NiMnP (Pnma) / DFT (PBE) / density of electronic states g(E) within roughly 0.4 eV on either side of the Fermi level: 0.617 states/eV per atom / spin polarisation near the Fermi level: -48.70 % / highest spin magnetic moment among all atomic sites: 1.973 μ_B
Zr2CN (P4/mmm), boron-on-nitrogen substitution (B_N), 1/8 substitution / DFT (PBE) / cell length a: 3.305 Å / length of lattice vector c: 4.669 Å / average nearest-neighbor distance at the 6-coordinate dopant site: 2.350 Å / lattice volume change on a per-atom basis: 1.234 %
graphite (C) (P63/mmc), neutral C vacancy (site 2 of 2), 36-atom cell / rev-vdW-DF2 / average displacement of first-nearest-neighbor atoms away from the defect site: 0.043 Å / greatest distance moved by any host atom: 0.043 Å
ordered BeSe0.25S0.75 (P-43m) / optB88-vdW (remark: doubtful) / max. Γ phonon freq. (computed cell): 851.0 1/cm
ZnCdPF (P-6m2), (11-20) slab, film 6.1 angstroms in thickness / DFT-LDA / surface energy: 0.5 J/m2
CuAu-ordered In0.5Al0.5As, neutral arsenic monovacancy (V_As), 32-atom supercell, referenced to the pure elements / DFT (PBE) / energy of formation: 3.1 eV
indium nitride (InN) (F-43m), (110) slab, film 7.0 angstroms in thickness / PET-OMAD-S (machine-learned potential) / surface energy: 1.4 J/m2
TaZrHfSe6 (Cm), 2D form, layer count 1 / DFT-LDA / WF: 5.3 eV
WSe2, sheet / r2SCAN meta-GGA / ionization potential (IP): 5.3 eV
MoW2Ta2 (Fmm2), (010) slab, film 4.6 angstroms in thickness / DFT (PBE) / computed energy band gap: 0.0 eV
WC-type vanadium nitride, (11-20) slab, film 8.1 angstroms in thickness / DFT (PBE) / density of electronic states g(E) within roughly 0.2 eV on either side of the Fermi level: 0.621 states/eV per atom
MgSiO3 (C2/m), (001) surface, 11.1 Å film / r2SCAN meta-GGA / electron affinity: 2.9 eV
PbSiCTe (R3m) / PET-OMat-S (machine-learned potential) (remark: doubtful: it includes the strain energy of another functional's geometry) / formation enthalpy: 0.6 eV per atom
SnTiPb2O6 (Fm-3m) / MS2 / cell volume per atom: 13 Å^3/atom
AlInS3 (Cc) / DFT (PBEsol) / formation enthalpy: -0.8 eV per atom
α-sodium molybdate, neutral molybdenum monovacancy (V_Mo), 28-atom supercell / DFT (PBEsol) / total magnetization of the cell: 6 μ_B / highest spin magnetic moment among all atomic sites: 1.314 μ_B